Simulation summary

compound & space group & functional & calculated band gap [eV] \\
\hline
ZrVSbO7 & Cmce & r²SCAN+rVV10 & 3.12 \\
strontium bismuth oxide Sr$_2$Bi$_2$O$_7$ & Imma, no. 74 & HSE & 1.72 \\